According to rev-vdW-DF2, a (100)-oriented FeB-type HfSi surface (t_film = 3.4 Å) has a workfunction of 3.49 eV.
At the RPBE+D3 level, the (11-20) surface of Ga2PSb (R-3m) (5.6 Å film) shows a workfunction of 4.06 eV.
At the PBE level, a (100)-oriented VW surface (Cmmm) (t_film = 9.3 Å) shows a workfunction of 4.01 eV.
According to PBE, a (100)-oriented FeB-type ZrSi surface (t_film = 6.9 Å) has a workfunction of 2.72 eV.
At the PBE level, a (010)-oriented film of NbMn (approx. thickness: 11 Å, orientation: {110} (parent cubic basis), substitution: V for outermost Mn) shows a workfunction of 4.62 eV.
According to LAK, a (100)-oriented gamma-P3N5 surface (t_film = 6.5 Å) has a workfunction of 6.80 eV.
According to vdW-DF-C09, a (100)-oriented Co6Pd surface (C2/m) (t_film = 12.6 Å) has a workfunction of 4.42 eV.
According to PBEsol, a (101)-oriented Ti2Ag surface (I4/mmm) (t_film = 11.4 Å) has a workfunction of 3.50 eV.
At the PBEsol level, a substitutional arsenic impurity at the tellurium site (AsTe) (next to 3 Sb) in a sheet of BiSbSTe2 (x_As = 12.5%) (remark: doubtful: the k-mesh, or the interpolation on it, may be too coarse) shows a workfunction of 5.21 eV.
At the PBE level, a (0001)-oriented hcp Cu surface (t_film = 12.5 Å) shows a workfunction of 4.84 eV. Measurements on Cu (Fm-3m) find a work function of 4.47 eV (mean of literature values).
According to r2SCAN, a (100)-oriented LuNi2Ge2 surface (I4/mmm) (t_film = 8.1 Å) has a workfunction of 4.41 eV.
At the PBEsol level, a substitutional niobium impurity at the hafnium site (NbHf) (next to 2 S, 2 Se and 2 Te) in a sheet of Hf2SSe2Te (x_Nb = 8.33%) (remark: doubtful) shows a workfunction of 4.91 eV.
At the PBEsol level, a (111)-oriented IrAl3 surface (Pm-3m) (t_film = 13.3 Å) shows a workfunction of 4.45 eV.
At the PBE level, the (110) surface of RuCuAl2 (P4/mmm) (4.3 Å film) shows a workfunction of 4.63 eV.
According to r2SCAN, a sheet of CoTe2 (P-3m1) (2 layers) has a workfunction of 5.09 eV.
At the PBE level, the (100) surface of D023 HfAl3 (I4/mmm) (4.0 Å film) shows a workfunction of 3.97 eV.
At the PBE level, a (001)-oriented PdAg2 surface (Immm) (t_film = 8.6 Å) shows a workfunction of 4.29 eV.
At the PW91 level, a (010)-oriented film of TiNbO4 (film thickness ca. 10 Å, Miller indices {110} in the underlying tetragonal lattice, S substitution at the outermost O positions) shows a workfunction of 4.96 eV.
According to PBE, the (010) surface of Ga (Cmce) (11.6 Å film) has a workfunction of 4.36 eV. In the lab, Ga (Cmce) shows a work function of 4.32 eV (polycrystal, photoelectric effect).
At the r2SCAN+rVV10 level, a (111)-oriented film of ScPt3 (slab thickness of about 9 Å) shows a workfunction of 4.97 eV.
At the PBE level, a (0001)-oriented omega-phase Hf surface (t_film = 16.2 Å) shows a workfunction of 3.21 eV. As measured, Hf (P63/mmc) has a work function of 3.65 eV (polycrystal, preferred literature value).
According to PBE, a (100)-oriented Y2Sc2InN5 surface (C2/m) (t_film = 14.4 Å) has a workfunction of 3.09 eV.
According to LDA, a substitutional phosphorus impurity at the sulfur site (PS) (site 3 of 5) in a sheet of HfSn2S5Se (x_P = 20%) (remark: doubtful) has a workfunction of 6.23 eV.
At the PBEsol level, a substitutional phosphorus impurity at the sulfur site (PS) (next to 1 Sn and 2 Zr) in a sheet of ZrSn2S6 (x_P = 5.56%) (remark: doubtful) shows a workfunction of 6.17 eV.